{"formula": "interstitial C near the interface of SiO2 on 4H-SiC(1-100)", "case": "1.1 Å into the amorphous SiO2 from interface 1, bonded to 1 C + 1 O at charge +2, bonded to 1 O + 2 Si at charge -2", "xc": "TASK", "remark": "one site in one model; includes a wider rearrangement of the stack; the same calculation in HSE06 missed its lab check", "thermodynamic charge-state transition energy (0/-1) measured from the valence band top of 4H-SiC [eV]": 2.28}